Simulation summary

1. tetragonal Ti$_{2}$N (dititanium nitride) [P4$_{2}$/mnm, #136], P$_\text{i}$, energetically preferred kick-out site, P on the N site with the N atom pushed off-lattice, P coordinated by 6 Ti: r²SCAN d$_{min}$(P-Ti) 2.25 Å, d(P–V_N) with the vacancy at the nearest ideal N site 0.03 Å